Crystal  Space group  Case  Functional  Remark  Defect formation energy [eV]
WRuCu2Al6  #38  neutral ruthenium on the aluminum site (site 1 of 6), 30-atom supercell, elemental reference states  r²SCAN  -  0.4
LuPd2Si2  I4/mmm  neutral Si vacancy, 25-atom cell, from the pure elements  HSE  doubtful: it includes the strain energy of another functional's geometry  2.1
KTlTeSe4  #8  neutral tellurium on the selenium site (site 2 of 2), 28-atom supercell, elemental reference states  HSE  doubtful: it includes the strain energy of another functional's geometry  0.2
Y4SiSe3  #139  neutral silicon on the selenium site (site 2 of 2), 32-atom supercell, elemental reference states  OFR2  doubtful: it includes the strain energy of another functional's geometry  1.9